Simulation summary

compound, space group, case, functional, remark, result
Al2O3 on Si(001), -, Al atom (bonded to 3 O at 1.73 to 1.84 Å and 1 Al at 2.46 Å; 1.6 Å from the defect's centre; 7.2 Å into the amorphous Al2O3 from the other interface) at an O vacancy (charge 0; 6.7 Å into the amorphous Al2O3 from the interface) in a stack, PBEsol ΔSCF on HSE06 geometries, atoms' shifts narrowly missed their lab check; one small model of the interface; includes a wider rearrangement of the stack; the frozen core made Al's shifts 12% off in test molecules, "Al 2p core-level shift relative to the same atom in the defect-free structure -1.23 eV; Al 2p chemical shift due to initial-state effects, relative to the same atom in the defect-free system -0.68 eV; final-state component of the Al 2p CLS vs. the same atom in the defect-free cell -0.55 eV"
gas-phase reaction Y(SiH3)3 → Y(SiH3)2 + SiH3, -, -, a collision-limit estimate on r2SCAN-D4//PBE0-D3(BJ), not checked against measurements, upper-limit estimate of log10(k_∞ / s⁻¹) at T = 200 °C -6.9; upper-limit estimate of log10(k_∞ / s⁻¹) at T = 300 °C -2.6; upper-limit estimate of log10(k_∞ / s⁻¹) at T = 400 °C 0.3
aqueous-phase F⁻ attack that cleaves the Si–N bond of the SiN_x model cluster Si(NH2)F2-N(SiH3)2, -, "explicit solvation by 3 further H2O, 1 mol dm⁻³ etchant, by an associative mechanism", LC-ωPBE-D3(BJ)/SMD//B3LYP-D4, "this method missed its lab check; probably overstates the barrier, as another protonated group would leave first; ωB97M-V's Si-N barriers are far below those from measured etch rates", log10 of the per-bond transition state theory rate in s⁻¹ at 25 °C in 1 M etchant 0.6
tetragonal (P42/nmc) ZrO2 with S on 6.25% of the anion sites, -, "stress-free, Zr32O60S4 cell", HSE06 on r2SCAN+rVV10 geometries, "the same calculation in r2SCAN+rVV10 missed its lab check; the tetragonal cell is distorted, and is tetragonal only on average", energy referenced to the polar Pca21 structure 26.8 meV per formula unit
Ge4Se3S, P-1, "Ir on Ge's site, an ordered alloy, on the 2i site with 1 S + 2 Se neighbours at a mean 2.53 Å", r2SCAN+rVV10, -, minimum Ir–Ge interatomic distance in charge state -2 2.41 Å; magnitude of the Ir displacement from its lattice site for defect charge -2 0.88 Å; minimum Ir–Ge interatomic distance in charge state -3 2.38 Å; magnitude of the Ir displacement from its lattice site for defect charge -3 0.87 Å
hydrogenated amorphous silicon (a-Si:H) containing 10% hydrogen (H12Si108 supercell), -, "reaction Si-Si + CH3OH → Si-OCH3 + H-Si of one molecule with one Si-Si bond, one bond chosen as typical (2.29 Å), attacked Si coordinated by 2 H and 2 Si, leaving Si by 4 Si, angles to the bond 101°, 103°, 132°", PBE0-D3(BJ) on r2SCAN+rVV10 geometries, not checked against measurements; a learned potential made the glass; some cells of the glass have a lower form, energy of the molecular precursor state relative to the gas-phase molecule plus the empty glass 0.70 eV
CaMgSi2O6 glass, -, "reaction Ca-O + HF → Ca-F + H-O of one molecule with one Ca-O bond, average of 3 typical bonds", PBE0-D3(BJ) on r2SCAN+rVV10 geometries, the same calculation in r2SCAN+rVV10 missed its lab check on reaction energies; a learned potential made the glass; the search is unsure in glasses with a metal; many such bonds gave no path; at some sites the attacked bond doesn't fully break; at some sites it includes a lasting rearrangement of the glass, E(product) − E(empty glass) − E(free molecule) 0.00 eV
amorphous In-Ga-Zn-O (In:Ga:Zn = 3:2:1), -, "O atom (bonded to 3 In and 1 Ga; 3.75 Å from the defect) at interstitial H (charge -1; as H on metal; nearest metals In at 1.8 Å, In at 2.2 Å, Zn at 2.8 Å, In at 3.2 Å and Ga at 3.4 Å)", DFT (r2SCAN), "not checked against measurements; a learned potential made the glass; usually not the lowest form at this charge; without the cell's charged background, about 0.2 eV higher per unit of positive charge; with the core hole its sign may differ", O 1s BE shift (initial state only) vs. mean O BE of the defect-free film 0.08 eV; change in the atom's initial-state O 1s binding energy on introducing the defect -0.16 eV
amorphous Ga-Zn oxide (Ga:Zn = 1:1), -, "36 Ga atoms, defect-free, quenched sample 4", LAK on r2SCAN geometries, such values missed their lab check; a learned potential made the glass, site-averaged absolute value of C_Q for ⁷¹Ga (all Ga sites) 15.9 MHz; average magnitude of C_Q(⁷¹Ga) for the 28 Ga atoms bonded to 4 O 16.2 MHz; average magnitude of C_Q(⁷¹Ga) for the 8 Ga atoms bonded to 5 O 14.6 MHz
Al3Ti, "I4/mmm, tetragonal", "freestanding [110]-oriented nanowire, 1.33 nm in diameter,, D0₂₂ phase, 48 atoms per 1D unit cell, Al36Ti12", PBEsol on rescaled r2SCAN geometries, -, N(E_F) 0.722 states/(eV atom)
Ga DB backed by three N atoms near the interface of SiO2 with the polar faces of GaN, -, "0.7 Å into the GaN from interface 1, the Ga face, (0001), of GaN against SiO2, total charge 0, reaction: Ga• + NH3 → Ga-NH2 + H", LC-ωPBE + transition-state theory with a kT/h prefactor, "one path at one site in one model; the dangling bond's spin starts on another atom; the released atom ends up bonded, not free; only one step of a longer route, starting from an intermediate; not checked against measurements", base-10 logarithm of the zero-point-corrected forward rate in s⁻¹ at 125 °C -3.8; base-10 logarithm of the zero-point-corrected forward rate in s⁻¹ at 400 °C 3.3; zero-point-corrected log10 of the reverse reaction rate in s⁻¹ at 125 °C 8.8; zero-point-corrected log10 of the reverse reaction rate in s⁻¹ at 400 °C 10.7
amorphous In-Ga-O with In:Ga = 1:5, -, "O atom (bonded to 3 Ga at 1.85 to 2.10 Å) (the lower in coupling of 2 such), pristine, quenched model 6", LAK on r2SCAN geometries, such values missed their lab check; a learned potential made the glass, electric quadrupole coupling constant C_Q of the O-17 nucleus 4.11 MHz
amorphous In-Ga oxide (In:Ga = 1:1), -, "O atom (neighbours In at 2.09 Å (which has 6 O), In at 2.18 Å (5 O), In at 2.23 Å (6 O); 3.17 Å from the defect) at an O vacancy holding one H (charge -1; as H on metal; the missing O was bonded to 2 In and 1 Ga; nearest metals Ga at 1.9 Å, In at 2.3 Å, In at 2.5 Å, In at 3.6 Å and Ga at 3.7 Å)", r2SCAN ΔSCF, "not checked against measurements; a learned potential made the glass; it may ionize in a larger cell; metals trap two of the electrons, and in HSE06 such forms are almost never as stable as charge +1; without the cell's charged background, about 0.2 eV higher per unit of positive charge", O 1s core-level binding energy shift relative to the O average in the defect-free film -1.33 eV
Pd, "Fm-3m, cubic", "tensile axis ∥ [111], all other σ_ij = 0", RPBE, -, tensile Cauchy stress σ at a strain of 1% 1.44 GPa; tensile Cauchy stress σ at a strain of 2.5% 3.54 GPa; tensile Cauchy stress σ at a strain of 5% 6.82 GPa; tensile Cauchy stress σ at a strain of 7.5% 9.84 GPa
diamond-cubic Ge, Fd-3m, "C on Ge's site next to a vacancy of Ge, in its lowest form at each charge", DFT (r2SCAN), the spin is unsure, "Ω_rel for q = -1 with E_F at the valence-band maximum -31.4 Å^3; relaxation volume of the defect with charge -1, electron chemical potential at the CBM -38.9 Å^3; dE_f/dε_∥ ((001) biaxial strain, tension positive, charge state -1, E_F = E_VBM) 183 meV/%; strain derivative of the defect formation energy for uniaxial stress along [110] (tensile strain positive), charge state -1, E_F at the VBM, minimum over defect orientations 43 meV/%; max. dE_f/dε over orientations (uniaxial stress ∥ [110], tensile ε > 0, q = -1, E_F = E_VBM) 137 meV/%"
TiN(111) with a full layer of O on the sites of the next N layer and H on one O in three, -, "band of the antisymmetric Ti-O stretch of OH bonded to three Ti (2 modes per cell) at the reacting site before the step O-H* + SiMe3(NMe2) → O-SiMe3* + HNMe2, computational cell 0.9 nm² in area", DFT-PBEsol, an idealized termination, d_avg of the bonds involved in the stretching mode 2.129 Å
gaseous Me2SO2, -, name: dimethyl sulfone, binary-encounter-Bethe (BEB) theory on G0W0 levels//ωB97X-D3(BJ), this method missed its lab check, total electron ionization (EI) cross-section maximum 11.8 Å²
alpha-BeO, -, "boron-boron pair (B_Be–B_Be), most favourable atomic arrangement for each defect charge", hybrid DFT (HSE06), the pair may not be bound; not checked against measurements, "formation energy relative to the unstrained crystal at -1.5% hydrostatic volume strain, charge +2, Fermi energy at the valence band edge -76 meV; formation energy relative to the unstrained crystal at +1.5% hydrostatic volume strain, charge +2, Fermi energy at the valence band edge 72 meV; change in defect formation energy at -2% biaxial strain in the (001) plane for charge state +2, with the Fermi level at the VBM -136 meV; change in defect formation energy at +2% biaxial strain in the (001) plane for charge state +2, with the Fermi level at the VBM 321 meV; strain-induced shift in formation energy for the lowest-energy defect orientation, uniaxial stress along [100], -1% strain, q = +2, E_F = E_VBM -38 meV; strain-induced shift in formation energy for the lowest-energy defect orientation, uniaxial stress along [100], +1% strain, q = +2, E_F = E_VBM 65 meV"
"NO* + * → N* + O* on Pt(111), with * a surface site", -, -, harmonic transition-state theory on optB88-vdW//rev-vdW-DF2, the same calculation in rev-vdW-DF2 missed its lab check on barriers, lg(k_fwd/s⁻¹) at 200 °C -9.1; lg(k_fwd/s⁻¹) at 300 °C -5.3; lg(k_fwd/s⁻¹) at 400 °C -2.6; log10 of the backward rate constant in site⁻¹ s⁻¹ at 300 °C and unit coverages -5.4
Si substituting for Sc at the coincidence interface of Al3Sc(111) with Si-terminated 3C-SiC(111), -, "1 solute per 1.16 nm², 4:13 surface unit cell match, twist angle 13.9°, SiC strain 4.1% and 4.1%", DFT (r2SCAN), "not checked against measurements; an idealized interface, with no sites tried inside the SiC; the conductor would break within itself first", substitutional-solute segregation energy to the Al3Sc fracture surface from bulk Al3Sc (negative for favorable segregation) -1.04 eV
B4 OZn, -, "molybdenum on the zinc site, charge +3, spin 1/2, about Cs symmetry, nucleus: Mo with 5 O at 1.79 to 2.16 Å, part of the defect and with the most spin", DD-PBE0 on HSE06 geometries, -, spin density integrated over the atom's Voronoi cell 0.789 electrons
fifth transition state in the aqueous cleavage of the Si-N bond of Si(NH2)F2-NHSiH3 (a cluster model of silicon nitride) by water (helped by NH3), -, "3 further explicit waters, etchant at 1 mol/L, associative path; at this point: H transfer", ωB97M-V/SMD//B3LYP-D4, -, Wiberg index of the scissile Si–N bond to the leaving group 0.54; intrinsic atomic orbital partial charge on the central silicon atom 1.85 e; leaving-nitrogen IAO charge -1.06 e
InGaZnO4 in the amorphous phase, -, "O atom (neighbours Ga at 1.94 Å (which has 5 O), Zn at 1.97 Å (4 O), In at 2.20 Å (5 O), In at 2.33 Å (4 O); 2.62 Å from the defect) at an O vacancy with one H 2.5 Å away (charge 0; as H on metal; the missing O was bonded to 2 In and 2 Zn; the metals nearest to the vacant site are In at 2.3 Å, Zn at 2.4 Å, Zn at 2.4 Å, In at 2.8 Å and Zn at 2.9 Å)", DFT (r2SCAN), not checked against measurements; a learned potential made the glass; it may ionize in a larger cell; this form is never the stable one in HSE06, Fermi contact coupling A_iso of ¹⁷O -95.0 MHz; smallest-magnitude principal value of the ¹⁷O hyperfine tensor -87.0 MHz; oxygen-17 principal hyperfine parameter A of intermediate magnitude -87.0 MHz; largest-magnitude principal component of the oxygen-17 hyperfine interaction -109 MHz
"hydroxylated α-cristobalite SiO2(101) (single silanols, 4.9 OH/nm²)", -, "reaction O-AlMe(OiPr)* + H2 → O-AlH(OiPr)* + CH4 (co-reactant's ligand exchange; following O-H* + AlMe2(OiPr) → O-AlMe(OiPr)* + CH4; the grafted Al is bonded to one O and one OH of the surface), simulation box cross-sectional area: 1.63 nm2", r2SCAN+rVV10, this method missed its lab check on barriers, "activation energy from the adsorbed state 1.86 eV; energy of the transition state with respect to the infinitely separated reactants 1.79 eV; E_a,rev (from adsorbed products) 2.15 eV; overall energy barrier including desorption (largest rise from any state to a subsequent one) 1.86 eV"
Au atom dissolved interstitially in amorphous HfO2, -, "in charge state +1, E_F = (E_VBM + E_CBM)/2, averaged over the most favourable site per cell", PBEsol on r2SCAN geometries, not checked against measurements; a learned potential made the glass; this method may prefer other sites, solution energy referenced to bulk Au 1.96 eV; solution energy relative to a free Au atom -1.78 eV
a free-standing (001) film of 6 cation layers cut from monoclinic (P21/c) Hf0.5Zr0.5O2, -, "Hf and Zr in alternate planes, 2×1 cell, bare, doped with 1 Y for Hf and 1 interstitial H per 53 Å² cell, dopants in the outermost cation layer at the face with the lower vacuum level before doping", r2SCAN+rVV10, not checked against measurements, "E_sol relative to bixbyite Y2O3 and H2O (taken up) and monoclinic HfO2 (given off) -1.739 eV per Y; change with doping in E_vac(high) − E_vac(low), with high and low denoting the faces as ranked before doping 0.73 eV"
silicon-rich amorphous SiN:H network in which H makes up 13% of the atoms (Si52N56H16 cell), -, "reaction Si-Si + HCl → Si-Cl + H-Si of one molecule with one Si-Si bond, at one 2.41 Å bond picked as typical, with the attacked Si bonded to 1 H, 2 N and 1 Si, and the leaving Si to 3 N and 1 Si at angles of 107°, 110° and 111° to the bond, at the transition state", r2SCAN+rVV10, the glass is a bond-switching model; other bonds change too, "imaginary normal-mode frequency with the remainder of the glass matrix immobilized 560 cm⁻¹; distance between the attacked and leaving Si atoms 2.77 Å; internuclear distance r between the attacked silicon and the chlorine of the attacking molecule 2.80 Å; Cl–H distance (Cl from the molecule, H the transferred atom) 1.56 Å; internuclear distance r from the migrating H to the leaving-group Si 1.86 Å"
regular Si-O bond near the a-HfO2/a-SiO2 interface, -, "1.3 Å into the amorphous SiO2 from interface 1, total charge 0, reaction: among the atoms of Si-O + HCl, a step that breaks Cl-H and forms O-H and Si-Cl", DFT (r2SCAN), "one path at one site in one model; a more direct path may be much lower; more than one step, with one saddle converged; not checked against measurements", activation energy of the forward reaction 2.72 eV
rutile SnO2, P42/mnm, "Al on Sn's site next to N on O's site, charge +4, C1 symmetry, local vibrational mode: the highest of 6 found about its light atoms", DFT (r2SCAN), "its lab check passed, but had no case like this; the defect has a further local mode, which wasn't calculated", ν_harm(¹⁵N) − ν_harm(¹⁴N) for isotopic substitution of the defect N -21.8 cm⁻¹; ¹⁶O → ¹⁸O isotope shift of the harmonic frequency for an O atom 1.26 Å from the defect N atom -23.0 cm⁻¹
AlCTi2, "P63/mmc, hexagonal", indium on the aluminum site, RPBE on r2SCAN geometries, not checked against measurements, "In impurity formation energy, referenced to bulk In and bulk Al 0.25 eV"
Si vacancy near the interface of a HfO2/SiO2 stack on Si(110), -, "0.6 Å into the Si from interface 4, the lower (110) face of Si against SiO2, at a site bonded to 1 O + 3 Si", DFT (r2SCAN), one site in one model; a metastable level in HSE06; includes a wider rearrangement of the stack; not converged with the cell's size; the same calculation in HSE06 missed its lab check, defect level (+2/+1) above E_V of silicon 0.06 eV
atomic H adsorbed on Co/Si-terminated CoSi(100) precovered with 2.6 acac per nm², -, "1.56 nm² cell, acac: acetylacetonate", rev-vdW-DF2, this method missed its lab check on clean surfaces, formation energy with H2(g) as the reference state -0.17 eV